Simulation summary

When dicobalt boride in I4/mcm (+2.4% biaxial strain parallel to (001), zero out-of-plane strain) is calculated with HSE06, the net spin moment is 1.07 μB per atom. Experimentally, unstrained Co2B (I4/mcm) has a saturation moment per atom of 0.507 μB (printed per 3d atom).
We ran HSE06+D3(BJ) on BrCa2CoO3 in P4/nmm and found that its computed smallest direct gap is 2.820 eV and its hole effective mass (harmonic mean over directions) is 1.115 m₀.